crystal & case & method & remark & net Bader charge of the adsorbate [e] & ΔΦ (after minus before adsorption) [eV] & highest harmonic vibrational frequency of the adsorbate [1/cm] \\
\hline
Co(CO)(NO) adsorbed on the O-precovered (11.0 nm⁻²), Al/Co-terminated CoAl(110) surface & surface cell area 0.91 nm² & rev-vdW-DF2 & the surface itself rearranges & -0.87 & -0.55 & 1837 \\
CH3CH2OH adsorbed on CO-precovered Ir(111) with 7.8 CO per nm² & surface cell area 1.03 nm² & rev-vdW-DF2 & the layer rearranges into a higher form than its reference, and a lower one may exist & 0.13 & -0.66 & 3557 \\
CH3CH2O adsorbed on Mo(110) precovered with 1.1 PhMe per nm² & surface cell area 1.75 nm² & rev-vdW-DF2 & - & -0.64 & -0.26 & 3007 \\
TiCpCl3 adsorbed on Al-terminated γ-TiAl(110) precovered with 5.8 C2H5 per nm² & surface cell area 1.37 nm² & rev-vdW-DF2 & the surface itself rearranges; may include a further rebuilding of the surface & -0.05 & 0.17 & 3169 \\
RhCl(PF3)2 adsorbed on NH-precovered Rh(211) with 7.9 NH per nm² & surface cell area 1.78 nm² & rev-vdW-DF2 & an adsorbed state may be short-lived; it may split as it lands & -0.39 & 1.07 & 835 \\
Co(acac)3 adsorbed on Si-terminated CoSi2(111) precovered with 4.0 I per nm² & 1.49 nm² cell, acac: acetylacetonate & rev-vdW-DF2 & - & -0.08 & -0.26 & 3113 \\
SiH3 adsorbed on the Cl-precovered (6.9 nm⁻²), Ni/Si-terminated NiSi(111) surface & surface cell area 1.16 nm² & rev-vdW-DF2 & - & 0.19 & -0.19 & 2197 \\
AlH(CH3)2* on Al/Ni-terminated NiAl(110) bearing 1.2 pre-adsorbed N,N′-diisopropylacetamidinate (iPr-amd) ligands per nm² & 1.64 nm² cell, iPr-amd: N,N'-diisopropylacetamidinate & rev-vdW-DF2 & - & 0.12 & 0.14 & 2991 \\
CH2 adsorbed on Ru(0001) precovered with 5.9 CH3 per nm² & 1.02 nm² cell & rev-vdW-DF2 & - & -0.47 & 0.04 & 2902 \\
AlH(CH3) adsorbed on Al/Rh-terminated RhAl(110) precovered with 3.0 PF3 per nm² & 1.01 nm² cell & rev-vdW-DF2 & a bond is so stretched that an adsorbate may be little more than its pieces & 0.97 & -0.32 & 3026 \\